Within HSE06 (partly with r2SCAN force constants) + T-matrix and Boltzmann transport, Ti on Si's site in 3C-SiC [F-43m] (neutral, 1e20 defects/cm³, 300 K, relaxation-time approximation) (remark: the same calculation in r2SCAN missed its lab check; may not be converged in the phonon mesh; from a small supercell, whose images affect the defect strongly) is found to have a phonon frequency (below which 50% of the heat is carried) of 3.3 THz and a phonon mean free path (below which 50% of the heat is carried) of 1000 nm.